## amorphous HfO2 with 6.7 OH/nm², reaction HfCl4 → HfCl3* + Cl* at a full inhibitor layer of pinacolborane (bound by HBpin + H* → BC6H12O2* + H2; 3.3 per nm²), surface cell area 1.19 nm², p = 10 Pa
transition-state theory on ωB97M-V//r2SCAN+rVV10 results
remark: not checked against measurements; from a constrained structure, not a true saddle; one patch of a glass that a learned potential made; the final products' energy is unknown; the top may be a constrained point on the way into the layer; with estimated vibrations
log10 of the net rate per site in s⁻¹ at 150 °C, ignoring competing reactions: -33.5
log10 of the net rate per site in s⁻¹ at 250 °C, ignoring competing reactions: -27.4
log10 of the net rate per site in s⁻¹ at 350 °C, ignoring competing reactions: -23.1

## clean TiN(100) surface, hydridodimethylaluminium adsorbed on a full inhibitor layer of aniline (bound by aniline → C6H6N* + ½ H2; 4.5 per nm²), less one molecule per cell,, surface cell area 1.78 nm², p = 10 Pa
transition-state theory on r2SCAN+rVV10 results
remark: not checked against measurements; with estimated vibrations
log10 of the fractional coverage of physisorbed or chemisorbed intact molecules in equilibrium with the gas at 250 °C, not counting reactions: 0.0

## low-cristobalite SiO2(101) carrying 4.9 surface-bound Cl per nm², (cyclopentadienyl)tris(dimethylamido)hafnium adsorbed, 1.63 nm² supercell
transition-state theory on HSE06-D3(BJ)//r2SCAN+rVV10 results
remark: not checked against measurements
base-10 logarithm of the rate constant for desorption of the intact molecule in s⁻¹ at 150 °C: 11.1
base-10 logarithm of the rate constant for desorption of the intact molecule in s⁻¹ at 250 °C: 12.5